1. AuAl8 (I4/mmm), (001) surface, 4.0 Å film: DFT-LDA WF 4.48 eV